{"formula": "tetragonal TaV8", "sg": "I4/mmm", "case": "under biaxial strain of +0.75% in the (001) plane", "xc": "r2SCAN meta-GGA", "cell volume per atom [A^3/atom]": 14.0}
{"formula": "tetragonal CoIn4Pd", "sg": "P4/mmm", "xc": "HSE06 hybrid DFT", "N(E) within ~0.2 eV of EF [states/eV per atom]": 0.450}
{"formula": "HfNbCoGe2", "sg": "C2/m", "case": "+1% biaxial strain in the (001) plane", "xc": "r2SCAN meta-GGA", "a [Å]": 9.568, "lattice constant b [Å]": 3.969, "c-axis length [Å]": 9.410, "ρ_calc [g/cc]": 10.01, "average nearest-neighbor distance [Å]": 2.452, "minimum distance from Ge to its nearest neighbors [Å]": 2.290}
{"formula": "orthorhombic Pd2Ru3Sc6", "sg": "Immm", "xc": "r2SCAN meta-GGA", "calculated E_gap [eV]": 0.00}
{"formula": "Sr2Ca2Mg2P2BiSb", "sg": "Cm", "xc": "r2SCAN meta-GGA", "mh* (harmonic average over directions) [mₑ]": 0.411}
{"formula": "Pb2MgMoO6", "sg": "C2/m", "xc": "HSE06 hybrid DFT", "calculated E_gap [eV]": 2.14}
{"formula": "orthorhombic Li5MnPt6", "sg": "Immm", "xc": "SevenNet-0 (machine-learned potential)", "remark": "not the ground state", "bulk elastic modulus [GPa]": 109}
{"formula": "rhombohedral Al3As2B2Sb3", "sg": "R3m", "xc": "PET-MAD-S 1.6 (machine-learned potential)", "G_VRH [GPa]": 40.26, "aggregate Young's modulus Y (VRH) [GPa]": 101.0, "single-crystal elastic constant C11 [GPa]": 114.5, "single-crystal elastic constant C12 [GPa]": 37.95, "single-crystal elastic constant C13 [GPa]": 37.64, "single-crystal elastic constant C33 [GPa]": 170.0}